Calculated properties

r2SCAN gives the (10-14) ZrMgAs<sub>2</sub> surface (space group R-3m) a work function of 4.52 eV. r2SCAN+U gives MoSi<sub>2</sub>O<sub>7</sub> (space group Ima2) a shear modulus of 27 GPa and a Young's modulus of 55 GPa. r2SCAN gives Fe<sub>4</sub>CoTe<sub>4</sub> (space group I4) a density of 7.24 g/cm³, an energy above competing phases of 75 meV/atom, a cohesive energy of 3.68 eV/atom and a states at Fermi level of 0.16 per eV per atom. r2SCAN gives ZnCaO<sub>2</sub> (space group Pnma) a formation energy of -2.40 eV/atom. r2SCAN gives CoCaSi<sub>2</sub> (space group Cmcm) a volume of 16.6 Å³/atom. r2SCAN predicts that Cm3O (space group P6322) has a volume of 24.1 Å³/atom. r2SCAN gives dilute-limit O incorporation in TiSc<sub>3</sub>C<sub>2</sub> (space group P-4m2) a heat of solution of O on C's site of -7.04 eV, a heat of solution of O on C's site at saturation of -0.19 eV and a change of volume by one atom of O on C's site of -6.1 Å³. PBEsol predicts that Pt<sub>7</sub>OsRu<sub>8</sub>VSc<sub>15</sub> (space group R3m) has a shear modulus of 68 GPa and a Young's modulus of 180 GPa. r2SCAN predicts that Hf2Te (space group P63/mmc) has a volume of 23.5 Å³/atom. r2SCAN+rVV10 gives the (210) surface of SnGe4 (space group I41/a) a work function of 4.55 eV. r2SCAN+DMFT at 600 K with a fixed double counting, paramagnetic predicts that Ga<sub>6</sub>Fe<sub>6</sub>Hf (space group Immm) (double counting: fixed, kelvin: 600) has a paramagnet's gap by DMFT of 0.0 eV, a paramagnet's largest lasting local moment along one axis by DMFT of 1.45 μB and a largest instantaneous local moment along one axis by DMFT of 2.16 μB. r2SCAN gives the (101) VAl<sub>2</sub>CuN<sub>4</sub> surface (space group I-42m) a surface energy of 1.95 J/m2. r2SCAN predicts that the (100) Sr<sub>23</sub>SiO<sub>24</sub> surface (space group Cm) (remark: may be polar) has a surface energy of 0.60 J/m2. r2SCAN gives the (112) Pd<sub>2</sub>Ti surface (space group I4/mmm) a work function of 4.09 eV. HSE06 gives ordered Ge<sub>1.5</sub>Si<sub>1.5</sub>N<sub>4</sub> (space group P-6) a formation energy of -0.63 eV/atom. r2SCAN gives Cs<sub>5</sub>Rb<sub>10</sub>Cu<sub>15</sub>SbO<sub>40</sub>As<sub>9</sub> (space group Cm) a formation energy of -1.39 eV/atom. r2SCAN predicts that the (121) Ga<sub>6</sub>La<sub>4</sub>O<sub>15</sub> surface (space group Ima2) (remark: may be polar) has a surface energy of 1.24 J/m2. r2SCAN gives the (1-10) surface of AgBi2TaTe2O10 (space group P-1) a surface energy of 0.41 J/m2. r2SCAN predicts that PbTlTi<sub>4</sub>Hf<sub>3</sub>B<sub>12</sub> (space group P3m1) has a formation energy of -0.90 eV/atom. r2SCAN+U gives Nb<sub>3</sub>Ni<sub>5</sub>O<sub>12</sub> (space group R3) a bulk modulus of 191 GPa. HSE06 gives Ba6HfSn5O18 (space group P-3m1) a magnetic moment of 0.00 μB/atom. r2SCAN gives the (112) surface of HfFeCo (space group Imma) a surface energy of 2.60 J/m2. r2SCAN predicts that the (032) surface of LiZnBeAlS4 (space group Pc) (remark: perhaps lowered by a distortion) has a surface energy of 0.56 J/m2. r2SCAN gives Ag<sub>2</sub>Ir<sub>4</sub>Sc<sub>5</sub>Na (space group I4/mmm) an elongation of the equilibrium shape of 1, a flatness of the equilibrium shape of 5.87, a share of the equilibrium shape on its main form of face of 75 %, a mean surface energy of the equilibrium shape of 0.55 J/m², a formation energy of a 5 nm particle of -0.661 eV per atom and a sphericity of the equilibrium shape of 0.57. r2SCAN gives W<sub>2</sub>AlCsO<sub>8</sub> (space group R-3m) a magnetic moment of 0.00 μB/atom. r2SCAN predicts that the (121) surface of AgSc31Se32S16 (space group P-1) has a surface energy of 0.51 J/m2. r2SCAN gives the (001) surface of WNi5Cu3 (space group Amm2) an adsorption energy of whole H2O in r2SCAN of -0.35 eV. HSE06 gives BiMgSbO6 (space group P312) a calculated least direct gap of 3.00 eV and a density of 6.79 g/cm³. r2SCAN gives ThTi2O6 (space group C2/c) a formation energy of -3.61 eV/atom. As measured, ThTi2O6 (monoclinic (thorutite), C2/m) has a formation enthalpy of -3095 kJ/mol (298 K). r2SCAN predicts that Nd<sub>2</sub>Te<sub>3</sub>O<sub>12</sub> (space group P-3m1) has a formation energy of -1.86 eV/atom. r2SCAN+U gives V<sub>3</sub>HfO<sub>9</sub> (space group Cc) a volume of 16.8 Å³/atom. the RPA on the rivals' mixture (on r2SCAN's orbitals) predicts that Ti<sub>3</sub>MgCN<sub>3</sub> (space group Pm-3m) has an energy above the rivals' mixture by the RPA of 3 meV per atom.